compound	functional	log10(island count per cm2)	uncovered seed fraction at 1 ML [%]
Rh deposited on Rh(100) at 600 K at a rate of 0.05 ML/s	PBE barriers and bonds in kinetic Monte Carlo	12.27	9.75
Ag deposited on Ag(100) at 255 K at a rate of 0.5 ML/s	PBE barriers and bonds in kinetic Monte Carlo	12.95	9.54